Simulation summary

| compound | space group | theory | result |
|---|---|---|---|
| SrMg2O3 | Immm | AM05 | electron effective mass 0.38 m_e |
| ScBiO4 | Cmmm | evGW0@r2SCAN | onset of strong absorption (10 per μm) 3.462 eV; reflectance at 589 nm 14.71 %; refractive index at 589 nm 2.245; extinction coefficient at 589 nm 0.001; refractive index at 193 nm 2.201; extinction coefficient at 193 nm 0.518 |